{"compound": "tetragonal Hg2 Sb1 Zr1", "space_group": "I-4m2", "system": "biaxially strained by -2.4% in the (001) plane", "method": "DFT-r2SCAN", "lattice strain Δd/d_0 of the (001) planes [%]": 2.302}